With PBEsol, we obtain for Pt4Ge3Si3 (P-6m2) (+1% uniaxial strain along [11-20]) a N(E) within ~0.2 eV of EF of 0.355 states/eV per atom. With LDA, we obtain for hexagonal lithium gold phosphide Li₂AuP (#194) ((0001) plane strained biaxially by +2.4%) a N(E) within ~0.2 eV of EF of 0.073 states/eV per atom. Calculations on hexagonal LiNbNCl (#187) ((0001) plane strained biaxially by +0.8%) with PBE+D3(BJ) yield a N(E) within ~0.2 eV of EF of 0.554 states/eV per atom, a strain energy per atom of 1.790 meV/atom and a half-trace of the in-plane stress tensor (compression negative) of 2.771 GPa. Calculations on rhombohedral mercury antimonide Hg₄Sb (#166) (P = 3 GPa) with PBEsol yield a N(E) within ~0.2 eV of EF of 0.364 states/eV per atom.